Calculated properties

We ran r2SCAN ΔSCF on an added Si atom (bonded to 4 O at 1.60 to 1.68 Å; 3.0 Å into the amorphous HfO2 from the electrode's outer plane) at Si on Hf's site (3.0 Å into the amorphous HfO2 from the electrode's outer plane) in a stack of TaN(001)/amorphous HfO₂/TaN(001) with an excess of 4.8 O atoms nm⁻² (remark: atoms' shifts narrowly missed their lab check; one small model of the interface; the stack has a lower, rebuilt form; includes a wider rearrangement of the stack; the oxide's binding energies are probably too high) and found that its Fermi-level-referenced Si 2p binding energy (calibrated with one measured line) is 103.01 eV. When an O atom (bonded to 3 In and 1 Zn at 2.02 to 2.32 Å) in amorphous oxide of In and Zn in the atomic ratio 5:1 (defect-free quenched configuration #5) is calculated with LAK on r2SCAN geometries (remark: such values missed their lab check; a learned potential made the glass), the NQCC C_Q for ¹⁷O is -1.65 MHz. We ran r2SCAN+rVV10 on the etch step (*Ge)2(*GeH)Ge• + PF5(g) → (*Ge)2(*GeH)GeF + PF4(g) (the dangling bond taking F from PF5) on H-terminated Ge(100)-(2×1) (one H per dimer atom) (periodic slab with a lateral area of 1.28 nm²) (remark: a state is metallic, and so sensitive to the k-mesh) and found that its ZPE correction to E_ads (before reaction) is -0.02 eV. When interstitial Br in Co in Fm-3m (ferromagnetic, most stable site, Br next to 6 Co, host Co displaced off the lattice sites, Br taken from Br2 gas) is calculated with RPBE (remark: not checked against measurements; the small cell strains the interstitial, raising its energy), the solution energy E_sol excluding zero-point energy is 6.11 eV and the solution energy E_sol including zero-point energy is 6.14 eV.